Computed values

Crystal; Functional; Remark; log10(k∞/s⁻¹) at 200 °C; log10(k∞/s⁻¹) at 300 °C
the gas-phase reaction AlMe2(NiPr2) → AlHMe2 + iPrN=CMe2; transition-state theory on ωB97M-V//PBE0-D3(BJ); "not checked against measurements; the saddle lies below the separated products"; -1.4; 1.3